Calculated properties

## Nb2Ir2GaBi (I-42d, tetragonal)
r2SCAN results
E_f: -0.5 eV/atom

## Sr2RhH5 (I4mm)
MACE-MPA-0 (machine-learned potential) results
E_f: -0.6 eV/atom

## InSbSe2 (C2/m, monoclinic)
PBEsol results
E_f: -0.3 eV/atom

## NbIr2Co (Cmcm, orthorhombic)
HSE06 results
remark: doubtful: it includes the strain energy of another functional's geometry
E_f: -0.4 eV/atom

## Cd6SSeTe4 (Cm, monoclinic)
vdW-DF2 results
E_f: -0.4 eV/atom

## ZrCo5 (F-43m, cubic)
mBEEF results
E_f: -0.2 eV/atom

## WSe3 (tungsten triselenide) (P4/mbm, tetragonal)
PBEsol results
E_f: 0.1 eV/atom

## PdAu5Ag4 (Cmmm, orthorhombic)
vdW-DF3-opt2 results
E_f: -0.1 eV/atom

## Ti4AsSb2Bi (P2/m, monoclinic)
MACE-MPA-0 (machine-learned potential) results
E_f: -0.4 eV/atom

## CsMg2Ca2As3 (Pmmm, orthorhombic)
PET-MAD-S 1.6 (machine-learned potential) results
E_f: -1.0 eV/atom

## Pd5Al (Pmmn, orthorhombic)
MACE-MPA-0 (machine-learned potential) results
E_f: -0.4 eV/atom

## C9H7N3OS (P-1)
SevenNet-0+D3(BJ) (machine-learned potential) results
E_f: -0.2 eV/atom

## Pd7Cu (Fmmm, orthorhombic)
PET-OMat-S (machine-learned potential) results
E_f: 0.0 eV/atom

## BaLaNiSbO6 (Cm, monoclinic)
PBEsol results
E_f: -2.2 eV/atom

## Mg4La4Zn3CdIn4 (P-43m, cubic)
PET-OMat-S (machine-learned potential) results
E_f: -0.4 eV/atom

## half-Heusler ZrPdPb
RPA@r²SCAN results
E_f: -0.6 eV/atom

## InCu5 (P-3m1, trigonal)
r2SCAN results
E_f: 0.2 eV/atom

## LaPt2Al2 (P4/nmm, tetragonal)
SevenNet-0 (machine-learned potential) results
E_f: -1.1 eV/atom

## V2Au3Zn (P4/mmm, tetragonal)
PBEsol results
remark: not the ground state; doubtful
E_f: 0.0 eV/atom

## C12H14N4O6Zn (P-1)
PBEsol+D3 results
remark: doubtful: it includes the strain energy of another functional's geometry
E_f: -0.5 eV/atom

## WTi2O6 (P-31m)
r2SCAN results
E_f: -2.8 eV/atom

## Ti3B2O (C2/m, monoclinic)
r²SCAN+D3(BJ)-ATM results
E_f: -1.4 eV/atom

## ScSi2 (scandium disilicide) (I4/mmm, tetragonal)
PBEsol results
E_f: -0.4 eV/atom

## CoPt12Rh3 (P4/mmm, tetragonal)
MACE-MPA-0 (machine-learned potential) results
E_f: 0.0 eV/atom